Calculated properties

Mg$_{4}$HfGeO$_{8}$ [F$\bar{4}$3m] by r2SCAN -> volume 10.8 Å³ per atom
RbAgH$_{2}$Cl$_{4}$ [I222] by r2SCAN -> density 2.927 g/cm³, mean distance to the nearest neighbour 1.916 Å, lattice constant a 5.991 Å, lattice constant b 7.611 Å, lattice constant c 8.388 Å, mean distance from the Cl site to its first shell of neighbours 1.559 Å
AuInSn [P4$_{2}$/mmc] by LDA -> energy of formation -0.24 eV per atom
Li2InGaTe4 [I-4] by PBEsol -> mean electron mass 0.21 electron masses
CsGaSe$_{2}$ [C2/c], pressurized to 1 GPa by LDA -> volume 29.4 Å³ per atom
Mg$_{2}$Cd$_{4}$S$_{3}$Se$_{3}$ [P3m1], -1% (0001) biaxial strain by HSE06 -> calculated band gap 2.01 eV
Sr$_{2}$Au$_{2}$SSeF$_{2}$ [P4mm] by SevenNet-l3i5 (machine-learned potential) (remark: without LO-TO splitting) -> top optical phonon 282 cm⁻¹
SrMg$_{2}$Bi$_{2}$ [I4/mmm], -2% (001) biaxial strain by HSE06 -> calculated band gap 0.58 eV
AgSn4 [Ccce] by PBEsol -> volume 25.0 Å³ per atom
ZrNiCuAl [F-43m] by mBEEF -> energy of formation -0.57 eV per atom
AgBi$_{3}$S$_{6}$ [P$\bar{1}$], [010] axis strained by +1.6%, remaining dimensions unchanged by r2SCAN -> lowest optical phonon at the zone centre (negative if imaginary) 28.96 cm⁻¹
CaZrV$_{2}$O$_{8}$ [I$\bar{4}$m2] by r2SCAN -> lowest optical phonon at the zone centre (negative if imaginary) 87.99 cm⁻¹, mean lattice thermal conductivity at 300 K 5.940 W/(m K), lattice thermal conductivity along the c axis at 300 K 7.233 W/(m K), mean lattice thermal conductivity at 300 K with a single isotope of each element 5.960 W/(m K)
BaTl$_{2}$S$_{2}$Se$_{2}$ [Cccm] by PBEsol (remark: doubtful) -> mean electronic relative permittivity 8.035, long-wavelength refractive index (mean over directions) 2.835
Li2AgPSe2S2 [Fmm2] by EV93 -> hole mass (harmonic mean over directions) 1.104 m_e
Ti$_{2}$CuGe [P4/mmm], -1% (001) biaxial strain by HSE06 -> calculated band gap 0.00 eV
TiF2 [R3m] by LC-ωPBE -> calculated band gap 7.12 eV